First-principles data

Pb3C2Ge (space group P3m1) was studied in DFT-PBEsol, where its volume equals 22 Å³/atom.

ZrNb7N8 (space group C2/m) ((010) biaxial strain, ε = -1%) was studied in DFT-r2SCAN, where its density of states within about 0.4 eV of the Fermi level equals 0.353 states/eV per atom.

ordered Sr0.5Ca0.5TiO3 (space group I-42m) (at 12 GPa) was studied in DFT-PBEsol, where its calculated smallest direct gap equals 2.414 eV.

Re2MoO9 (space group P4/mmm) was studied in DFT (LDA), where its density of states within about 0.4 eV of the Fermi level equals 0.176 states/eV per atom.

Within SevenNet-l3i5 (machine-learned potential), MnFe7 (space group Cmmm) is found to have a volume of 11 Å³/atom.

Within DFT-r2SCAN, SnCdSSe (space group R3m) is found to have a density of 5.947 g/cm³, a mean distance to the nearest neighbour of 2.830 Å, a lattice constant a of 4.086 Å, a lattice constant c of 19.82 Å and a mean distance from the Cd site to its 6 nearest neighbours of 2.819 Å.

Within MACE-MPA-0 (machine-learned potential), La2PtSnO6 (space group R-3) is found to have a volume of 14 Å³/atom.

Cu2ScGaO4 (space group P-3m1) was studied in PBE+U (remark: doubtful), where its hole mass (harmonic mean over directions) equals 2.471 m_e.